First-principles data

When SrMg2Ir2 [I4/mmm] is calculated with r2SCAN, the volume is 21.1 Å³ per atom. We ran r2SCAN on rhombohedral Pd5HgIn4 [R-3m, rhombohedral] and found that its density is 11.34 g/cm³, its energy above competing phases is 23 meV/atom, its cohesive energy is 3.56 eV/atom and its states at Fermi level is 0.32 per eV per atom. We ran r2SCAN on trigonal SrMgSbH [P3m1, trigonal] (temperature: 600, doping: 20) and found that its conductivity mass with 10²⁰ electrons per cm³ at 600 K is 0.34 mₑ, its complexity factor with 10²⁰ electrons per cm³ at 600 K is 7.1, its peak power factor with electrons at 600 K for 10 fs along the best axis is 72.1 μW/(cm K²), its conductivity mass with 10²⁰ holes per cm³ at 600 K is 0.68 mₑ, its complexity factor with 10²⁰ holes per cm³ at 600 K is 1.3 and its peak power factor with holes at 600 K for 10 fs along the best axis is 23.4 μW/(cm K²). We ran r2SCAN on In2ICl [R-3m] and found that its electronic permittivity by r2SCAN is 7.58.